First-principles data

In on Al's site near the interface of amorphous Al2O3 on bixbyite In2O3(001), 5.7 Å into the amorphous Al2O3 from interface 1, at a site bonded to 6 O / DFT-HSE06 (remark: one site in one model; shallow levels aren't counted) / stable defect charge q over the entire band gap of bixbyite-type In2O3: 0.00 e